r2SCAN+rVV10//rev-vdW-DF2 gives the reaction 2 Ni(iPr-amd)2(g) + 3/2 SiH3Cl(g) → Ni2Si(s) + 4 CH3CH(CH3)NC(CH3)NC(CH3)CH3(g) + 1/2 SiHCl3(g) + 4 H2(g) (iPr-amd: N,N'-diisopropylacetamidinate) (remark: this method missed its lab check, putting depositions too far uphill) a reaction energy (electronic) of 0.23 eV, a free energy change of the reaction at 200 °C, 1 bar of each gas of -4.29 eV, a free energy change of the reaction at 300 °C, 1 bar of each gas of -5.08 eV and a free energy change of the reaction at 400 °C, 1 bar of each gas of -5.87 eV.
RPBE//rev-vdW-DF2 predicts that the reaction H2* → 2 H* on Si-terminated IrSi(011) (axes b < a < c) precovered with 15.3 Si per nm² (1.57 nm² cell) (remark: the surface itself rearranges; the layer is metastable) has a reverse activation barrier from the separately adsorbed products of 2.06 eV.
DD-PBE0 on HSE06 geometries predicts that Y on Hf's site next to interstitial H in monoclinic HfO2 (P21/c) (charge -1, spin 1/2, about C1 symmetry, nucleus: Hf with 7 O at 2.04 to 2.26 Å, 5.64 Å from the atom with the most spin) (remark: hardly checked against measurements for such a metal; this charge is never the stable one; the orbital term is left out, and may be large; the isotropic part lacks core polarization) has a Hf-177 isotropic HFCC of 16.5 MHz and a ¹⁷⁷Hf dipolar HFC A<sub>dip</sub> (A∥ = A<sub>iso</sub> + 2A_dip) of -0.41 MHz.
r2SCAN+rVV10 on rev-vdW-DF2 geometries predicts that an ordered monolayer of the thiol C12H26S (R-SH → RS* + ½ H2, R = dodecyl) on bare θ-TaN(0001), Ta termination (remark: this kind of calculation missed its lab check) has a surface density that minimises the energy per adsorbed molecule (3.84, 4.48 and 5.38 compared) of 3.84 molecules/nm².
r²SCAN gives the 17 O atoms (those within 4 Å of the defect) at an O vacancy holding two H (charge 0; as two H on metals; the missing O was bonded to 2 Ga and 2 Zn; nearest metals Zn at 1.7 Å, Ga at 2.0 Å, Ga at 2.2 Å, Zn at 2.4 Å and Zn at 3.5 Å) in amorphous Ga-Zn oxide (Ga:Zn = 2:1) (remark: not checked against measurements; a learned potential made the glass) a mean O 1s binding energy shift in the initial-state approximation, relative to the same atoms without the defect of 0.05 eV.
r²SCAN gives a N_3≡Zn configuration, Zn substituting for the dangling-bond Ga, near the interface of SiO<sub>2</sub> on the polar GaN faces (0.7 Å into the GaN from interface 1, the Ga face, (0001), of GaN against SiO2) (remark: one site in one model; shallow levels aren't counted) an equilibrium defect charge state across the full band gap of GaN of 0.00 e.
r2SCAN+rVV10//rev-vdW-DF2 gives atomic H adsorbed on Si-terminated C54-TiSi2(111) precovered with 6.6 I per nm² (1.36 nm² cell) (remark: the same calculation in rev-vdW-DF2 missed its lab check on clean surfaces; the surface itself rearranges) a ΔE<sub>f</sub> (vs. H<sub>2</sub>(g)) of -0.08 eV and a shift in adsorption energy vs. the clean surface (positive if weaker) of 0.23 eV.
PBEsol on HSE06 geometries predicts that an O vacancy (charge 0; 2.2 Å into the amorphous SiO2 from the SiO2/HfO2 interface nearest the channel's upper face; nearest its centre are Si at 1.3 Å, Hf at 1.9 Å and O at 2.6 Å) in a stack of HfO<sub>2</sub>/SiO<sub>2</sub> gate stack on Si(110) (remark: atoms' shifts narrowly missed their lab check; one small model of the interface) has an initial-state Si 2p BE with the defect minus that without it, for one atom 1.3 Å from the defect center of -0.57 eV, an initial-state Hf 4f BE with the defect minus that without it, for one atom 1.9 Å from the defect center of 0.60 eV, a defect-induced O 1s core-level binding energy shift (initial-state approximation, mean of 3 atoms at 2.6 Å from the defect centre) of -0.35 eV, a defect-induced O 1s core-level binding energy shift (initial-state approximation, mean of 2 atoms at 3.0 Å from the defect centre) of 0.11 eV, an initial-state O 1s BE with the defect minus that without it, for one atom 3.1 Å from the defect center of 0.09 eV and an initial-state O 1s BE with the defect minus that without it, for one atom 3.3 Å from the defect center of 0.08 eV.
r²SCAN gives Pt solute at the Σ17 (530)[001] symmetrical tilt GB in bcc Mo (substituting for Mo 0.5 Å from the boundary plane, one solute atom per 0.87 nm²) (remark: this method missed its lab check) a solute binding energy relative to a substitutional site in bulk Mo, negative if bound of -1.39 eV.
HISS + transition-state theory with a kT/h prefactor predicts that an O vacancy near the interface of amorphous Al2O3 on monolayer WSe2 (3.2 Å into the amorphous Al2O3 from interface 1, total charge +1, reaction: H in the O vacancy → the vacancy + H on a nearby anion) (remark: one path at one site in one model; an end point may not be fully relaxed; may include a change elsewhere in the stack; a higher saddle may be missing; not checked against measurements) has a common logarithm of the forward rate coefficient in s⁻¹, with zero-point correction, at 125 °C of -27.0 and a common logarithm of the forward rate coefficient in s⁻¹, with zero-point correction, at 400 °C of -10.4.
r²SCAN gives the Ga-N pair (GaAl–NO) in sapphire (Al<sub>2</sub>O<sub>3</sub>) (charge +2, C1 symmetry, atom: the defect's N, with 1 O and 3 Al as neighbours) an on-site IFC along the stiffest principal axis (rest of the lattice fixed) of 25.2 eV/Å², an intermediate principal value of the onsite force-constant tensor Φ<sub>ii</sub> (all other atoms clamped) of 17.7 eV/Å² and an on-site IFC (softest axis, other atoms fixed) of 9.52 eV/Å².
HSE06-D3(BJ)//r2SCAN+rVV10 gives the etch step (*O)3Si(OH) + HF(g) + H2O(g) → (*O)3SiF + H2O(g) + H2O(g) (HF replacing OH, with H2O as the proton's relay) on amorphous SiO2 with 2.1 OSiMe3 and 2.1 OH per nm² (at the Si that starts bonded to O at 1.60, O at 1.61, O at 1.62 and O at 1.65 Å, whose 1.62 Å bond breaks, 1.45 nm² cell) (remark: not checked against measurements; one patch of a glass that a learned potential made; one site of one small amorphous model) an E<sub>coads</sub> (both molecules before reaction, negative when bound) of -1.11 eV, a net energy change from isolated reactants to isolated products of 0.01 eV, a net energy change from separated reactants to separated products at the best site located of -0.17 eV, a reaction energy from separated reactants to adsorbed products of -1.07 eV and an energy to remove the two co-adsorbed product molecules to the gas phase of 1.09 eV.
PBEsol (partly with r2SCAN force constants) + T-matrix and Boltzmann transport predicts that a S-for-C substitution (SC) in 3C-SiC (F-43m, no. 216) (charge +1, 1 unpaired electron, no free-carrier scattering, 1e20 defects/cm³) (remark: the same calculation in r2SCAN missed its lab check on dopants that give free carriers; the defect's scattering is probably a little low; leaves out scattering by the defect's spin or reorientation; may not be converged in the phonon mesh) has a κ<sub>lat</sub>(200 K) of 455 W/m-K, a κ<sub>lat</sub>(400 K) of 207 W/m-K and a κ<sub>lat</sub>(600 K) of 139 W/m-K.
LDA predicts that (Na, B)-codoped w-ZnO with Na on 16.7% and B on 16.7% of cation sites (stress-free, one quasi-random Zn32Na8B8O48 cell, lowest unconstrained path found for polarization reversal in 48 formula units) (remark: not checked against measurements) has an energy barrier to polarisation reversal, ΔE<sub>b</sub> of 52.9 meV per formula unit.
harmonic transition-state theory on r2SCAN+rVV10//rev-vdW-DF2 gives the reaction TiCpCl2* → TiCl2* + (Cp)* on Si/Ti-terminated Ti5Si3(0001) (remark: the same calculation in rev-vdW-DF2 missed its lab check on barriers; run without spin, with rev-vdW-DF2's change with spin added; the program warned about an electronic state; an adsorbate's ring lies on the surface, and has nearly left its metal) a log10 of the forward rate constant in s⁻¹ at 200 °C of 5.9, a log10 of the forward rate constant in s⁻¹ at 300 °C of 7.1 and a log10 of the forward rate constant in s⁻¹ at 400 °C of 7.9.
r2SCAN+rVV10 predicts that a Cl atom (bonded to Mo; Cl-Mo 2.29 Å) of intact adsorbed MoCl5 on Ir(111), with a quarter layer of O in fcc hollows (2×2) (coverage 0.98 per nm²) (remark: may be in another magnetic state; at best metastable, as a reacted form is lower; a bond of the surface opens) has a perpendicular height above the outermost heavy atom of the adsorbate-free substrate of 3.9 Å.
transition-state theory on r2SCAN+rVV10 predicts that the etch step (*C)2(*CH)CH + H(g) → (*C)(*CH)CH2 + *C• (H• breaking the C-C back bond) on diamond(100)-(2×1), with one H on each dimer atom (1.01 nm² cell) (remark: this method missed its lab check on barriers; semilocal DFT tends to lower or remove radicals' barriers) has a log10 of the rate of passing over the activation barrier in s⁻¹ per available site, gas reactant at 1 Torr, 25 °C of -21.0, a log10 of the rate of passing over the activation barrier in s⁻¹ per available site, gas reactant at 1 Torr, 250 °C of -9.9, a log10 of the rate of passing over the activation barrier in s⁻¹ per available site, gas reactant at 1 Torr, 600 °C of -4.0 and a log10 of the rate constant (s⁻¹) from the adsorbed state at 25 °C of -16.1.
HSE06 on r2SCAN+rVV10 geometries predicts that Sr5Zr4O13 (Cmc21) has a calculated VBM–CBM gap of 5.36 eV.
r2SCAN ΔSCF on r2SCAN+rVV10 geometries predicts that a surface Ge atom (bonded to H and 2 Si, and to C of the adsorbate; 1.4 Å below the adsorbate-free surface's top heavy atom) beside reacted C2H4 (inserted into a surface Ge-Si bond) on (100) surface of Si<sub>0.5</sub>Ge<sub>0.5</sub> with each dimer capped by OH at silicon and H at germanium, the groups alternating sides along the row (coverage 0.82 per nm²) (remark: one random arrangement of the alloy; a 3p hole stands in for the 3d one; other products may be lower) has a Ge 3d5/2 binding energy (referenced to the vacuum level of the adsorbate-free surface, calibrated to one measured line) of 33.74 eV, a Ge 3d5/2 binding energy shift relative to the substrate peak of 0.42 eV, an initial-state term of ΔE<sub>B</sub>(Ge 3d5/2) relative to the substrate line of 0.01 eV and a final-state component of the Ge 3d5/2 CLS (referenced to the substrate line) of 0.41 eV.
harmonic transition-state theory on rev-vdW-DF2 gives the reaction AlCl3* → AlCl2* + Cl* on Al/Rh-terminated RhAl(110) precovered with 3.0 PF3 per nm² (1.01 nm² cell) (remark: this method missed its lab check on clean surfaces' barriers; the layer rearranges into a higher form than its reference, and a lower one may exist; no saddle was found on the path; may be too fast, as any rise to the separated fragments isn't counted) a log10 of the forward rate constant in s⁻¹ at 200 °C of 11.0, a log10 of the forward rate constant in s⁻¹ at 300 °C of 11.5, a log10 of the forward rate constant in s⁻¹ at 400 °C of 11.9 and a base-10 logarithm of the reaction probability per incident gas molecule at 300 °C, if not blocked by the layer of 0.0.
transition-state theory on RPBE//r2SCAN+rVV10 predicts that the reaction In(CH3)2* → InCH3* + CH3* (decomposition of an adsorbed fragment; the group's CH3 moves to a surface Al atom that is three or more bonds from its site, and its In atom bonds to a surface As atom that is two bonds from its site) at two bonded surface atoms (Al-CH3 and As-In(CH3)2) on otherwise clean AlAs(110) surface (1.36 nm² cell) (remark: r2SCAN+rVV10 missed its lab check on barriers) has a log10 of the rate constant in s⁻¹ at 400 °C of 10.3, a log10 of the rate constant in s⁻¹ at 550 °C of 10.7 and a log10 of the rate constant in s⁻¹ at 700 °C of 10.9.
LAK on r2SCAN geometries gives an O atom (bonded to 1 In and 2 Ga; 2.68 Å from the defect) at an O vacancy (charge 0; the missing O was bonded to 3 Ga; nearest metals Ga at 1.5 Å, Ga at 1.6 Å, Ga at 2.6 Å, In at 3.1 Å and Ga at 3.4 Å) in In-Ga-O in the amorphous phase (In:Ga at. ratio 1:2) (remark: such values missed their lab check; a learned potential made the glass) a ¹⁷O NMR quadrupolar coupling parameter C_Q of 5.03 MHz.
RPBE ΔSCF on r2SCAN+rVV10 geometries gives a C atom (in C6H18N3Si; bonded to 3 H and N; 3.9 Å above the adsorbate-free surface's top heavy atom) of reacted SiH(NMe2)3 (split into C6H18N3Si (on Ta) and H (on Ta)) on clean (110) surface of tantalum (coverage 0.81 per nm²) (remark: not checked against measurements; other products may be lower) a ΔBE(C 1s) vs. C bonded to 3 H and N in SiH(NMe2)3(g) (adsorbate-free surface work function added) of -0.70 eV.
binary-encounter-Bethe (BEB) theory on G0W0 levels//ωB97X-D3(BJ) gives gaseous CoCl2(OH) (name: dichloro(hydroxo)cobalt) (remark: not checked against measurements) a total ionization cross section at an incident electron energy of 12 eV of 0.0471 Å², a total ionization cross section at an incident electron energy of 15 eV of 1.34 Å², a total ionization cross section at an incident electron energy of 20 eV of 3.80 Å², a total ionization cross section at an incident electron energy of 30 eV of 7.28 Å², a total ionization cross section at an incident electron energy of 50 eV of 10.5 Å² and a total ionization cross section at an incident electron energy of 70 eV of 11.4 Å².
dielectric-dependent range-separated hybrid r2SCAN gives an Pd atom at an interstitial site inside a suspended 2H-MoSe<sub>2</sub> monolayer (remark: a charge is only barely stable) a most stable charge state for E<sub>F</sub> at midgap of 0.00 e, a highest stable charge state of 2 e and a q<sub>min</sub> (stable charge states) of -1 e.
HSE gives N on Ga's site in wurtzite GaN (P63mc) (charge -2, spin 1, about C1 symmetry, nucleus: Ga with 4 N at 1.91 to 1.93 Å, 2.69 Å from the atom with the most spin) (remark: the state is in doubt; the ground state is unsure; the isotropic part lacks core polarization) a gallium-69 hyperfine parameter along the principal axis of weakest coupling of 133 MHz, a ⁶⁹Ga principal hyperfine coupling constant (second largest in magnitude) of 135 MHz and a gallium-69 hyperfine parameter along the principal axis of strongest coupling of 169 MHz.
r²SCAN gives AlAs (F-43m) with Be on 6.25% of the Al sites (1.4×10²¹ cm⁻³) (periodic array of neutral dopants, at the undoped r2SCAN lattice, no spin-orbit coupling) (remark: not checked against measurements) a ratio of doped to pristine band group velocity at the Fermi level, with supercell folding corrected for of 1.01, a spectral weight retained by the unfolded band at E<sub>F</sub> of 93 %, a contribution of beryllium orbitals to the band on the Fermi surface (FS) of 2.2 % and a wavefunction weight of the undoped band on the replaced atom at k<sub>F</sub> of 1.1 %.
HSE06 on r2SCAN geometries predicts that a Zn atom (bonded to 5 O; to 4 O without the defect; 2.43 Å from the defect) at an O vacancy holding one H (charge -1; as H on metal; the missing O was bonded to 4 In; nearest metals In at 1.5 Å, In at 2.1 Å, In at 2.2 Å, In at 2.5 Å and Zn at 3.7 Å) in amorphous multicomponent oxide with In, Ga and Zn cations in a mole ratio of 5:1:6 (remark: such values missed their lab check; a learned potential made the glass; it may ionize in a larger cell; metals trap two of the electrons, and in HSE06 such forms are almost never as stable as charge +1) has a ⁶⁷Zn quadrupole coupling constant (C_Q) of -24.4 MHz.
ωB97M-V/SMD//B3LYP-D4 with 12 explicit outer waters predicts that [Ca(H<sub>2</sub>SiO<sub>4</sub>)(H<sub>2</sub>O)<sub>6</sub>] in aqueous solution (capped octahedral, singlet, ligand bound by 1 O, protonated at O ×2; ligand, in any protonation state: silicate) has a total IAO charge on the outer water molecules of -0.06 e.
HSE predicts that In on Ge's site next to N on Ge's site in diamond-cubic Ge (Fd-3m) (in its lowest form at each charge) has a relaxation volume in charge state -1 with the Fermi level at the valence band maximum of -12.1 Å³, a charge-state -1 relaxation volume, Fermi level pinned to the conduction band edge of -20.3 Å³, a strain derivative of the defect formation energy, dE_f/dε, for biaxial tension in the (001) plane, q = -1, E<sub>F</sub> at the VBM of 71 meV/%, a rate of change of the formation energy with uniaxial-stress tensile strain along [110], q = -1, Fermi energy at the valence band edge, lowest value over orientations of 29 meV/% and a formation energy change per unit tensile strain under [110] uniaxial stress, highest value over orientations, q = -1, E<sub>F</sub> at the valence band maximum of 41 meV/%.
B3LYP-D4/C-PCM predicts that the aqueous cleavage of the Si-N bond of Si(OH)3-N(CH3)SiH3 (a cluster model of SiCN) by HF with H3O⁺ (3 further explicit waters, etchant at 1 mol/L, its parts already together, associative path) (remark: this method missed its lab check; ωB97M-V's Si-N barriers are far below those from measured etch rates) has an increase in Gibbs energy at 25 °C across the pair of points setting the barrier in ωB97M-V of 14.8 kJ/mol.
DD-PBE0 on HSE06 geometries predicts that interstitial Rh in β-Si3N4 (P63/m) (charge +2, spin 1/2, about Ci symmetry, nucleus: Si with 4 N at 1.72 to 1.76 Å, 3.5 Å from the atom with the most spin, mean of 2 alike) has a spin density integrated over the atom's Voronoi cell of 0.002 electrons.